Crystal	Space group	Functional	Maximum atomic magnetic moment μ_max [Bohr magnetons]	Magnetisation μ0M [T]	Energy gain of the FM state over the most stable alternative spin configuration [meV per magnetic atom]
monoclinic Os2O5 (osmium oxide)	C2/c	r2SCAN meta-GGA	0.74	0.00	-79